Formula, System, Functional, Remark, Core-level Ru 3d5/2 binding-energy shift (relative to the substrate's own line) [eV]
bare RuAl(110), "surface Ru atom (bonded to 6 Al and 4 Ru, and to Cl of the adsorbate; 0.2 Å above the adsorbate-free surface's top heavy atom; one of 4 alike) beside intact adsorbed NbCl5, coverage 1.00 per nm²", PBEsol ΔSCF on r²SCAN+rVV10 geometries, "its lab check passed, but had no case like this; at best metastable, as a reacted form is lower", 0.28